Simulation summary

Task: estimate the TASK result for FeNb5 (space group P4/mmm, tetragonal).
Answer: magnetic moment per atom 0.09 μB/atom

Q: What does N12 give for Li2MgS4Si (space group I-42m, tetragonal)?
A: The average volume per atom is 19.4 Å³ per atom.

Q: What does CHGNet 0.3.0+D3(BJ) (machine-learned potential) give for Mo3Se4Te2 (space group P3m1) (at 2 GPa)?
A: The average volume per atom is 20.8 Å³ per atom.

Task: estimate the AM05 result for ordered RbKAgAs0.5P0.5 (space group P1, triclinic) (P1 atomic arrangement with 67% mixed pairs) (remark: doubtful: it includes the strain energy of another functional's geometry).
Answer: E_form -0.31 eV per atom

Q: What does rev-vdW-DF2 give for Ga2In4Se3Te3 (space group P3m1, trigonal) (ε_biax = -1.2% in the (0001) plane)?
A: The strain energy is 2.260 meV/atom and the mean in-plane stress σ∥ (positive = tensile) is -0.892 GPa.

Task: estimate the DFT (LDA) result for Al2As3In (space group Imm2, orthorhombic).
Answer: conduction-band effective mass 0.08 m0

Task: estimate the DFT-PBEsol result for Co3Fe4Mn (space group I4/mmm, tetragonal).
Answer: average DOS within approximately ±0.2 eV of the Fermi level 0.941 states/eV per atom, spin polarization ratio near the Fermi energy 23.00 %, max. atomic spin moment ms 2.556 μB, magnetocrystalline anisotropy energy (positive for an easy axis) -0.033 meV/atom, magneto-crystalline anisotropy energy (MAE) per volume (positive values favour an easy axis) -0.475 MJ/m³ and orbital moment of the most magnetic element 0.052 μB

Task: estimate the rVV10 result for C4O2Se4 (space group P21/c, monoclinic).
Answer: average volume per atom 18.8 Å³ per atom

Task: estimate the DFT-PBEsol result for FeRh4AuGa2 (space group P4/mmm) (+3% biaxial strain in the (001) plane, other dimensions held).
Answer: mean distance to the closest neighbouring atom 2.642 angstrom, distance from gold to the closest atom in its first coordination shell 2.768 angstrom and d_max from Au to its first coordination shell 2.954 angstrom

Task: estimate the SevenNet-l3i5 (machine-learned potential) result for CrPt (space group Pmma) (-1% biaxial strain in the (001) plane).
Answer: average volume per atom 13.7 Å³ per atom

Q: What does SevenNet-l3i5 (machine-learned potential) give for Cs4CuKO2S (space group P4/mmm, tetragonal)?
A: The elastic tensor component C44 is 4.72 GPa, the Hill-averaged Poisson ratio is 0.341, the longitudinal acoustic velocity (polycrystalline average) is 2.896 km/s, the vt (polycrystal) is 1.421 km/s and the elastic Debye temperature θD is 145.4 K.

Task: estimate the DFT-HSE06 result for Mg2WO5 (space group Cmcm).
Answer: onset energy of strong light absorption (abs. coeff. 10/μm) 4.916 eV, reflectance (589 nm) 11.54 %, index of refraction at 589 nm 2.029, extinction coefficient κ (λ = 589 nm) 0.000, index of refraction at 193 nm 1.689 and extinction coefficient κ (λ = 193 nm) 1.487

Task: estimate the DFT-HSE06 result for In2PbS5 (space group P1, triclinic) (in the unit cell of In2SnS5).
Answer: computed minimum vertical band gap 1.857 eV and hole conductivity effective mass (directional harmonic mean) 0.761 m0

Task: estimate the PET-OMat-S (machine-learned potential) result for Ag4Ba3La (space group P4/mmm, tetragonal).
Answer: average volume per atom 33.3 Å³ per atom

Q: What does HLE17 give for PtPu (space group Pm-3m, cubic)?
A: The magnetic moment per atom is 2.97 μB/atom.
When PtPu (CrB type, Cmcm) is measured, the saturation moment per atom is 0.1 μB (approximate, magnetization).

Q: What does DFT-HSE06 give for AsNbPb (space group P4/nmm, tetragonal)?
A: The computed energy gap is 0.00 eV.